formula; space group; case; functional; remark; isotropic component of the ⁵⁷Fe A tensor [MHz]; axial component T of the ⁵⁷Fe hyperfine tensor (A∥ = a_iso + 2T) [MHz]
wurtzite GaN; P63mc; Fe on Ga's site next to In on Ga's site, charge 0, spin 5/2, about Cs symmetry, nucleus: Fe with 4 N at 1.95 to 1.98 Å, part of the defect and with the most spin; DD-PBE0 on HSE06 geometries; "transition-metal guests' couplings missed their lab check; the orbital term is left out, and may be large"; -14.6; -0.10